Calculated properties

Ir2 W1 (Pbcm, #57)
functional: r2SCAN, from the Fermi surface
mean plasma frequency: 3.13 eV

Ir4 Mn1 Os1 Re2 (Pmma, #51)
functional: r2SCAN, from the Fermi surface
mean plasma frequency: 3.95 eV

Mo3 Si5 (P4/mmm, #123)
functional: r2SCAN, from the Fermi surface
mean plasma frequency: 4.36 eV

Co1 Hf1 Si1 (Pnma, #62)
functional: r2SCAN, from the Fermi surface
mean plasma frequency: 1.83 eV